DFT results

| Compound | Symmetry | System | Method | Remark | Result |
|---|---|---|---|---|---|
| CsCl-type HfRu | - | DFT-r2SCAN optimised crystal structure | LAK | - | ρλ at constant λ 25.5 ×10⁻¹⁶ Ω m² |
| WAl4 | Cm | relaxed using the r2SCAN functional, c the shortest axis and b the longest | r2SCAN meta-GGA | - | ρλ (constant λ, from direction-averaged σ) 34.3 ×10⁻¹⁶ Ω m² |
| alpha-niobium subcarbide | Pnma | crystal structure from r²SCAN, cell edges b, c, a in order of increasing length | HSE06 hybrid DFT | - | resistivity–mean free path product for transport along a, constant-λ approximation 44.2 ×10⁻¹⁶ Ω m²; ρλ along the b axis at constant λ 45.0 ×10⁻¹⁶ Ω m²; c-axis ρ₀λ figure of merit in the constant-mean-free-path approximation 31.4 ×10⁻¹⁶ Ω m²; ρλ (constant λ, from direction-averaged σ) 39.1 ×10⁻¹⁶ Ω m² |
| TlCuSe2 | I-42d | r2SCAN structure | LAK | its Fermi surface is small, so slight doping could change this greatly; it has a gap, or nearly one, in some functional, so may be no metal | resistivity–mean free path product for transport along a, constant-λ approximation 2010 ×10⁻¹⁶ Ω m²; c-axis ρ₀λ figure of merit in the constant-mean-free-path approximation 2920 ×10⁻¹⁶ Ω m²; ρλ (constant λ, from direction-averaged σ) 2240 ×10⁻¹⁶ Ω m² |